Calculated properties

## bare monoclinic ZrO2(-111), surface Zr atom (bonded to 6 O, and to O of the adsorbate; 1.4 Å below the adsorbate-free surface's top heavy atom) beside adsorbed atomic O, coverage 0.75 per nm²
r²SCAN ΔSCF on r²SCAN+rVV10 geometries results
remark: its lab check passed, but had no case like this; less sure for a transition metal in a compound
Zr 3d5/2 core-level shift with respect to the substrate line: 0.23 eV
Zr 3d5/2 initial-state shift vs. the substrate line: 0.13 eV
Zr 3d5/2 XPS shift due to final-state effects, measured from the substrate's own peak: 0.10 eV